Calculated properties

Crystal & Theory & Remark & Si-H distance in the transition state (breaking bond) [Å] & Magnitude of the transition state's imaginary frequency (rigid slab) [cm-1] & Net Bader charge on the adsorbate in the transition state [e] & Zero-point correction to the forward barrier [eV] \\
\hline
*SiH3CH3 → *SiH2CH3 + *H on t-MoSi2(112) (tetragonal phase, Si-terminated) & rev-vdW-DF2 & - & 1.69 & 217 & -0.23 & -0.08 \\
SiH3N(CH3)2* dissociation into SiH2N(CH3)2* and H* on the Si-terminated C49-TiSi2(021) surface (a < c < b) & rev-vdW-DF2 & the surface itself rearranges & 2.10 & 377 & -1.03 & -0.06 \\
the reaction SiH2Cl2* → SiHCl2* + H* on Mo(110) & rev-vdW-DF2 & it probably has a faster way to split; further bonds break past the saddle & 1.92 & 365 & -0.86 & -0.04 \\
H loss from SiH2N(C(CH3)(NCH(CH3)2))(CH(CH3)2)* to give SiHN(C(CH3)(NCH(CH3)2))(CH(CH3)2)* + H* on CoSi2(110) (Co/Si-terminated) & rev-vdW-DF2 & - & 2.19 & 454 & -0.28 & -0.12 \\
the reaction SiH2CH2CHCH2* → SiHCH2CHCH2* + H* on Co/Si-terminated CoSi(100) & rev-vdW-DF2 & - & 2.50 & 302 & -0.08 & -0.05 \\